| Formula | Symmetry | System | Theory | Remark | Result | experimental value |
|---|---|---|---|---|---|---|
| W2S3Se | Imm2 | in the unit cell of Sn2S3Se | DFT (r2SCAN) | - | average nearest-neighbour interatomic distance 2.483 angstrom; ⟨dNN⟩ (W site, 6-fold coordination) 2.566 angstrom | - |
| SnLaMg | P63/mmc | - | optB88-vdW | - | D(E) averaged from about 0.2 eV below to about 0.2 eV above EF 0.589 states/eV per atom | - |
| SnNi2Ta2 | Cmmm | - | HISS | - | frequency of the lowest Γ-point optical mode (negative values denote imaginary frequencies) 75.31 cm-1 | - |
| Mg6GeO8 | Fm-3m | under an applied pressure of 6 GPa | Hartree-Fock | - | calculated minimum direct band gap 15.43 eV | - |
| Ba2Y2Ag2S2Te3Se | Cm | - | RS-DDH | - | calculated band gap 1.5 eV | - |
| TiHfC | Fmmm | - | hybrid DFT (HSE06) | without LO-TO splitting | highest Γ-point phonon frequency 561 cm-1 | - |
| In4N2PSb | P3m1 | in the unit cell of In4N2PAs | DFT (r2SCAN) | - | average nearest-neighbour interatomic distance 2.304 angstrom; ⟨dNN⟩ (Sb site, 4-fold coordination) 2.727 angstrom | - |
| Rb3KI4 | Cmmm | -3% biaxial strain in the (001) plane | SCAN+rVV10 | - | calculated minimum direct band gap 4.433 eV | - |
| SnHfS4 | P3m1 | +1.5% strain applied along the [1-100] axis | HSE06+D3 | without LO-TO splitting | highest Γ-point phonon frequency 365 cm-1 | - |
| AuAsS2 | Pm | - | BEEF-vdW | - | G_Hill 8.09 GPa; VRH Young's modulus 20.29 GPa; Poisson's ratio (Voigt–Reuss–Hill average) 0.254 | - |
| CuAl | Cmmm | - | DFT (PBEsol) | - | unit cell dimension a 4.968 angstrom; b-axis length 8.627 angstrom; c-axis length 4.142 angstrom; volumetric mass density 5.081 g/cc; average nearest-neighbour interatomic distance 2.496 angstrom; mean bond length at the Cu site for 10-fold coordination 2.500 angstrom | CuAl (body-centered orthorhombic): density = 5.13 g/cm³ |
| PtCu | P4/mmm | - | hybrid DFT (HSE06) | - | calculated band gap 0.0 eV | - |
| AgCuV3 | Cmcm | - | WC | - | D(E) averaged from about 0.4 eV below to about 0.4 eV above EF 0.838 states/eV per atom | - |
| ScBi2SbS6 | P1 | +2.4% uniaxial strain along [001] | PET-OMAD-S (machine-learned potential) | - | total energy per atom referenced to zero strain 2.026 meV/atom; stress along the uniaxial loading direction (positive for tension) 1.090 GPa | - |
| CuNi | P-6m2 | - | hybrid DFT (HSE06) | - | calculated band gap 0.0 eV | - |
| Ga2MgSiN4 | I-42m | ε_biax = +3% in the (001) plane, all other strains zero | r2SCAN0 | - | calculated band gap 4.6 eV | - |